DFT results

Mg4Pt2InAl in #187, (11-20)-oriented surface, 6.7 Å thick layer | GGA-PBEsol | surface energy: 1.12 J/m2
CoNbGe2 in #129, (100)-oriented surface, 12.9 Å thick layer | BEEF-vdW (remark: doubtful: it includes the strain energy of another functional's geometry) | surface energy: 1.80 J/m2
Rb2K2OBr2 in #139, (100)-oriented surface, 10.3 Å thick layer | LDA | surface energy: 0.30 J/m2
Cu3Au-type PtNi3, (111)-oriented surface, 4.2 Å thick layer | GGA-PBEsol | surface energy: 2.11 J/m2
Nb2Rh in #140, (101)-oriented surface, 6.0 Å thick layer | r²SCAN | surface energy: 2.46 J/m2
ScNb2Si2 in P4/mbm, (100) surface, 13.7 Å film | r²SCAN | surface energy: 2.67 J/m2
SrIrZnSn in R3m, (11-20) surface, 8.8 Å film | GGA-PBEsol | surface energy: 1.01 J/m2
Rb2TeCl6 in #87, (101)-oriented surface, 11.8 Å thick layer | WC (remark: doubtful: it includes the strain energy of another functional's geometry) | surface energy: 0.04 J/m2
Tl3SeF in #11, (100)-oriented surface, 15.2 Å thick layer | LDA (remark: doubtful: it includes the strain energy of another functional's geometry) | surface energy: 0.26 J/m2
Ti2Se3 in #167, (10-11)-oriented surface, 10.3 Å thick layer | PET-OMAD-S (machine-learned potential) | surface energy: 0.91 J/m2
BaAg2Sb2 in #129, (110)-oriented surface, 4.8 Å thick layer | r2SCAN+SOC | surface energy: 0.57 J/m2
TlInSe in C2/m, (100) surface, 16.2 Å film | HSE06 (remark: doubtful: it includes the strain energy of another functional's geometry) | surface energy: 0.15 J/m2
Na2AuCoO4 in Amm2, (010) surface, 5.4 Å film | MACE-MPA-0 (machine-learned potential) (remark: not the ground state) | surface energy: 0.40 J/m2
Pd2Al in I4/mmm, (100) surface, 13.2 Å film | PET-MAD-S 1.6 (machine-learned potential) | surface energy: 1.98 J/m2
Hf3Mn2Pd in P4/mmm, (110) surface, 9.0 Å film | r2SCAN+rVV10 (remark: doubtful: it includes the strain energy of another functional's geometry) | surface energy: 2.03 J/m2
TaCu2Zn3 in #123, (110)-oriented surface, 8.0 Å thick layer | HSE06 (remark: doubtful: it includes the strain energy of another functional's geometry) | surface energy: 1.64 J/m2
Sn3Te in #123, (110)-oriented surface, 6.1 Å thick layer | HSE06 (remark: doubtful: it includes the strain energy of another functional's geometry) | surface energy: 0.25 J/m2
KLiS in P4/nmm, (100) surface, 12.8 Å film | PET-OMAD-S (machine-learned potential) | surface energy: 0.47 J/m2
InSnI3 in #12, (001)-oriented surface, 11.6 Å thick layer | r2SCAN+SOC (remark: doubtful: it includes the strain energy of another functional's geometry) | surface energy: 0.05 J/m2
IrIn3 in #62, (110)-oriented surface, 8.3 Å thick layer | r2SCAN+SOC (remark: doubtful: it includes the strain energy of another functional's geometry) | surface energy: 0.89 J/m2
Pd3Se2 in #63, (100)-oriented surface, 5.4 Å thick layer | MACE-MPA-0 (machine-learned potential) | surface energy: 0.48 J/m2
Ni2CuAl in I4/mmm, (100) surface, 9.3 Å film | LDA (remark: doubtful: it includes the strain energy of another functional's geometry) | surface energy: 2.40 J/m2
Mg8La in I4/mmm, (110) surface, 6.8 Å film | r²SCAN | surface energy: 0.78 J/m2
HgZn2S3 in #36, (010)-oriented surface, 10.2 Å thick layer | Stillinger-Weber (force field) | surface energy: 0.97 J/m2
Au6Ag2Ge in #65, (110)-oriented surface, 13.8 Å thick layer | r²SCAN | surface energy: 0.88 J/m2
Zr3GaO in #63, (100)-oriented surface, 5.2 Å thick layer | GGA-PBEsol | surface energy: 1.97 J/m2
Ta4SiSe8 in #216, (001)-oriented surface, 5.2 Å thick layer | LDA (remark: doubtful: it includes the strain energy of another functional's geometry) | surface energy: 0.56 J/m2
NbVB in #139, (100)-oriented surface, 9.9 Å thick layer | r2SCAN+D3(BJ) | surface energy: 3.93 J/m2
YNbAsO in #129, (100)-oriented surface, 5.9 Å thick layer | TM (remark: doubtful: it includes the strain energy of another functional's geometry) | surface energy: 1.83 J/m2
ScAgSn in #187, (11-20)-oriented surface, 9.3 Å thick layer | vdW-DF (remark: doubtful: it includes the strain energy of another functional's geometry) | surface energy: 0.90 J/m2
CsPbBr3 in Cmcm, (100) surface, 8.9 Å film | HSE06 | surface energy: 0.14 J/m2
InMnVF6 in #149, (11-20)-oriented surface, 5.5 Å thick layer | r2SCAN+rVV10 (remark: doubtful: it includes the strain energy of another functional's geometry) | surface energy: 0.28 J/m2